Computed values

formula & space group & case & theory & remark & result \\
\hline
alpha-quartz SiO2 & P3221 & vacancy of Si next to interstitial H, charge +1, C1 symmetry, atom: the defect's H, with 1 O as neighbours & r2SCAN & further local modes may be missing; may depend on the cell's size and k-points & Einstein frequency along the stiffest axis (all other atoms fixed) 3694 cm^-1; single-atom vibrational frequency along the axis of intermediate stiffness with all other atoms frozen 730 cm^-1; lowest vibrational wavenumber from the single-atom partial Hessian (all other atoms frozen) 350 cm^-1 \\
amorphous InGaZnO$_4$ with a low mass density of 4.75 g cm⁻³ & - & O atom (neighbours Zn at 1.85 Å (which has 3 O), Ga at 1.86 Å (4 O), In at 2.19 Å (5 O)), defect-free, quenched sample 1, 1 eV broadening, energy scale calibrated to ZnO's measured peak & r2SCAN with half a core hole & not checked against measurements; a learned potential made the glass & O K-edge absorption intensity at the top of peak 1 of 5 (as a cross section) 1.20 Mb; cross section at the 2nd of 5 maxima in the O K-edge NEXAFS 0.90 Mb; O K-edge XANES intensity at the top of peak 3 of 5 (as a cross section) 0.75 Mb; oxygen K-edge X-ray absorption cross section at peak 4 of 5 0.72 Mb; oxygen K-edge X-ray absorption cross section at peak 5 of 5 0.52 Mb \\